Within mBJ, Sn on the Nb site (SnNb) in NbTaLi<sub>2</sub>O<sub>6</sub> (#146) (substituted fraction x = 1/4) is found to have a total magnetic moment per cell of 1 μ_B and a max. atomic spin moment m<sub>s</sub> of 0.242 μ_B.
Within PBE+D3(BJ), neutral H at an interstitial site (H<sub>i</sub>) in GaP (32-atom simulation cell) is found to have a total magnetic moment per cell of 0.926 μ_B and a max. atomic spin moment m<sub>s</sub> of 0.228 μ_B.
Within r2SCAN, Se on the I site (SeI) in Ca<sub>2</sub>PI (#166) (25% Se substitution) is found to have a total magnetic moment per cell of 0.997 μ_B and a max. atomic spin moment m<sub>s</sub> of 0.228 μ_B.
Within PBEsol, Bi on the Se site (BiSe) in HgCdSe<sub>2</sub> (#115) (6.25% Bi substitution) (remark: doubtful: the moment doesn't fit the electron count, so bands are partly filled on this k-mesh) is found to have a total magnetic moment per cell of 0.587 μ_B and a max. atomic spin moment m<sub>s</sub> of 0.096 μ_B.